## bare (111)-oriented rhodium surface, C atom (in C4CrO4; bonded to O and Cr) of reacted Cr(CO)6 (split into C4CrO4 (on Rh) and 2 × CO (on Rh)), at a coverage of 1.01/nm²
r2SCAN on r2SCAN+rVV10 geometries results
remark: other products may be lower
Bader charge on C in the ground state: 0.94 e
QTAIM charge of C in the presence of the core hole, including the hole's charge: 0.31 e
core-hole-induced increase in the adsorbate's Bader electron count (overestimates CT): 0.98

## hydroxylated α-Al₂O₃(0001) (15.3 bridging OH/nm²), C atom (in C8H17Cu2N2; bonded to 3 H and C; C-C 1.53 Å; one of 4 alike) of the adsorbed product of the step O-H* + [Cu(iPr-amd)]2 → O-Cu2(iPr-amd)* + HiPr-amd (iPr-amd = N,N'-diisopropylacetamidinato), at a coverage of 0.73/nm²
r2SCAN on r2SCAN+rVV10 geometries results
remark: the product may have lower forms
Bader charge on C in the ground state: -0.03 e
QTAIM charge of C in the presence of the core hole, including the hole's charge: -1.13 e
core-hole-induced increase in the adsorbate's Bader electron count (overestimates CT): 0.11
spread of initial-state C 1s binding-energy shifts over like sites (maximum minus minimum): 0.16 eV

## hydroxylated rutile SnO₂(110) (OH_t 4.7 nm⁻², OH_br 4.7 nm⁻²), C atom (in CHO2; bonded to H and 2 O) of the adsorbed product of the step OH* + HCOOH → O2CH* + H2O, at a coverage of 0.78/nm²
r2SCAN on r2SCAN+rVV10 geometries results
remark: the product may have lower forms
Bader charge on C in the ground state: 1.69 e

## Si₂Ta (No. 180), point defect Cᵢ, most favorable position, C surrounded by 2 Si and 1 Ta atoms
DFT-r2SCAN results
q_Bader(C): -2.38 e
Bader atomic volume of carbon: 12.0 Å3

## bixbyite (Ia-3) In₂O₃ with a hydroxylated (111) face carrying bridging OH at an areal density of 3.4 nm⁻², C atom (in C5HF6O2; bonded to 3 F and C; C-F 1.33 to 1.37 Å, C-C 1.54 Å) of reacted hexafluoroacetylacetone (enol) (split into C5HF6O2 (on In) and H (on O)), at a coverage of 0.56/nm²
r2SCAN on r2SCAN+rVV10 geometries results
remark: other products may be lower
Bader charge on C in the ground state: 1.82 e

## MoP (No. 187), Cᵢ diffusion, highest saddle point for diffusion in the (001) plane, C coordinated by 2 P and 2 Mo
DFT-r2SCAN results
q_Bader(C): -1.45 e
Bader atomic volume of carbon: 9.4 Å3

## H–Si(100)(2×1) with one Si–H bond per dimer atom, C atom (in C6H18N3V; bonded to 3 H and N; one of 6 alike) of the adsorbed product of the step Si-H* + V(NMe2)4 → Si-V(NMe2)3* + HNMe2, at a coverage of 0.85/nm²
r2SCAN on r2SCAN+rVV10 geometries results
remark: the product may have lower forms
Bader charge on C in the ground state: 0.43 e
QTAIM charge of C in the presence of the core hole, including the hole's charge: -0.74 e
core-hole-induced increase in the adsorbate's Bader electron count (overestimates CT): 0.23
spread of initial-state C 1s binding-energy shifts over like sites (maximum minus minimum): 0.13 eV

## clean hexagonal La₂O₃(0001), C atom (bonded to H and 2 C, and to La of the surface) of intact adsorbed acetylacetone (enol), at a coverage of 0.83/nm²
r2SCAN on r2SCAN+rVV10 geometries results
remark: at best metastable, as a reacted form is lower
Bader charge on C in the ground state: -0.07 e

## clean, dimerized Si₀.₅Ge₀.₅(100) with p(2x2) dimer buckling, C atom (bonded to 2 O, and to Ge of the surface) of intact adsorbed CO2, at a coverage of 0.82/nm²
r2SCAN on r2SCAN+rVV10 geometries results
remark: one random arrangement of the alloy
Bader charge on C in the ground state: 1.39 e

## bare RuAl(110) surface, C atom (bonded to H and 2 C, and to Ru of the surface; one of 4 alike) of intact adsorbed MgCp2, at a coverage of 1.00/nm²
r2SCAN on r2SCAN+rVV10 geometries results
remark: partly dissociated, with a bond stretched by over 18%; at best metastable, as a reacted form is lower
Bader charge on C in the ground state: -0.14 e
QTAIM charge of C in the presence of the core hole, including the hole's charge: -1.24 e
core-hole-induced increase in the adsorbate's Bader electron count (overestimates CT): 0.65

## hydroxylated monoclinic HfO2(-111), with 2.3 terminal OH and 2.3 bridging OH per nm², C atom (in C5CrO5; bonded to O and Cr; C-O 1.14 Å, C-Cr 1.93 Å; one of 4 alike) of the adsorbed product of the step Cr(CO)6 → Cr(CO)5* + CO, coverage 0.76 per nm²
r2SCAN on r2SCAN+rVV10 geometries results
remark: the product may have lower forms
Bader charge on C in the ground state: 0.96 e
spread of initial-state C 1s binding-energy shifts over like sites (maximum minus minimum): 0.13 eV

## bare (0001)-oriented cobalt surface, C atom (bonded to 3 C and Pt) of intact adsorbed Pt(MeCp)Me3, at a coverage of 1.19/nm²
r2SCAN on r2SCAN+rVV10 geometries results
remark: at best metastable, as a reacted form is lower
Bader charge on C in the ground state: -0.09 e
QTAIM charge of C in the presence of the core hole, including the hole's charge: -1.21 e
core-hole-induced increase in the adsorbate's Bader electron count (overestimates CT): 0.66